Crystal & Symmetry & Case & Theory & Remark & Result \\
\hline
potassium copper sulfide (KCuS) & Cmcm & - & r2SCAN & - & atomic volume 21.5 A^3/atom \\
sodium lithium iridium oxide (Na$_2$Li$_2$IrO$_4$) & C2/m & - & TASK & - & maximum local spin moment 0.641 Bohr magnetons \\
barium strontium uranium oxide (Ba$_2$SrUO$_6$) & R$\bar{3}$ & - & PBEsol & - & atomic volume 17.0 A^3/atom \\
nickel ruthenium tantalum oxide (Ni$_2$RuTaO$_6$) & R3 & - & HSE06 & doubtful: it includes the strain energy of another functional's geometry & enthalpy of formation -1.81 eV/atom \\
Al$_8$As$_7$Sb & I$\bar{4}$2m & - & r2SCAN & - & harmonic average of the effective mass of holes over crystal directions 0.260 m_0 \\
cubic perovskite TlNiF$_3$ & Pm$\bar{3}$m & - & mBJ & - & m$_e$* 0.81 m_0 \\
intermetallic Co$_4$Pt$_5$Ni & P4/mmm & P = 1.5 GPa & BEEF-vdW & - & calculated band-gap energy 0.00 eV \\
Ta2Cr & I4/mmm & +1% uniaxial strain along [110] & HSE06 & - & density of electronic states g(E) within roughly 0.2 eV on either side of the Fermi level 0.828 states/eV per atom; average Fermi velocity 4.264 10⁵ m/s; strain energy E$_s$ 0.551 meV per atom; uniaxial stress (tension positive) 0.788 GPa \\